{"compound": "CuGa5Se8", "space_group": "P-42m", "method": "r²SCAN+rVV10", "elongation of the equilibrium shape": 1, "flatness of the equilibrium shape": 1.542, "share of the equilibrium shape on its main form of face [%]": 32, "mean surface energy of the equilibrium shape [J/m²]": 0.57, "formation energy of a 5 nm particle [eV per atom]": -0.548, "sphericity of the equilibrium shape": 0.92}
{"compound": "La2Cu5Ga3", "space_group": "Pm", "method": "r2SCAN", "formation energy [eV/atom]": -0.38}
{"compound": "PdZnIn (101) surface", "space_group": "Pnma", "method": "r2SCAN", "work function [eV]": 4.10}
{"compound": "NdCuS2", "space_group": "P2_1/c", "method": "r²SCAN, averaged at 300 K, over all directions", "mean hole mass [mₑ]": 0.72}